DFT results

Na4CuMn5O10 [C2/m]
functional: DFT (r2SCAN)
cell volume per atom: 11 Å^3/atom

AlLaSiH [#109]
functional: DFT (r2SCAN)
cell volume per atom: 17 Å^3/atom